First-principles data

Va_Zr-mediated Ti_Zr diffusion in monoclinic zirconium oxide in P2₁/c, no. 14 (path: the lowest for long-range travel along one line, charge -4) was studied in r2SCAN (remark: a rival form or path lies close; not checked against measurements), where its lowest principal component of the activation elastic dipole tensor, transition state minus the orientation average of the ground state (positive if the crystal expands) equals -6.0 eV, its intermediate principal value of the saddle-point elastic dipole tensor relative to the orientation-averaged ground state (positive = expansive) equals 4.7 eV and its maximum eigenvalue of the elastic dipole difference P_saddle − ⟨Pgs⟩, with ⟨ ⟩ the average over orientations (positive = expansive) equals 9.4 eV.
an extra Na atom in hydrogenated amorphous silicon, with 10% H (charge +1, Fermi level at mid-gap, mean over cells' lowest sites) was studied in PBEsol on r2SCAN geometries (remark: not checked against measurements; a learned potential made the glass; the glass settled further in some cells), where its E_sol vs. bulk Na equals -0.87 eV and its E_sol vs. isolated Na atom equals -2.02 eV.
Within rev-vdW-DF2, CH₃CH(CH₃)NCHCH* → CH₃CH(CH₃)N* + C₂H₂* on Ni/Si-terminated NiSi(111) (remark: the surface itself rearranges) is found to have a transition-state C–N bond length for the bond being broken of 2.05 angstrom, a ν_imag of the transition state (magnitude, slab frozen) of 283 cm-1, a net QTAIM charge on the adsorbate in the transition state of -2.48 e and a change in forward activation energy on including zero-point energy of -0.10 eV.
Within r2SCAN, a Ge dangling bond (backed by three O) with added H near the interface of nitrided GeO2 on Ge(001) (5.1 angstroms inside the GeO₂ (amorphous) from interface 1) (remark: one site in one model; a lower structure may be missing; not checked against measurements) is found to have an energy required to remove the H atom to a free neutral atom at fixed defect charge 0 of 3.58 eV and a binding energy relative to an isolated H atom with the Fermi level at the Ge conduction band minimum (positive = bound) of 3.47 eV.